Computed values

SrCaRu$_2$O$_6$ (#121), (001) biaxial strain, ε = +1% by SevenNet-l3i5 (machine-learned potential) => atomic volume 12.3 Å^3/atom